With r²SCAN, we obtain for Fr2AsOF5 in I4mm (remark: doubtful) a directionally averaged hole effective mass (harmonic mean) of 2.829 m₀.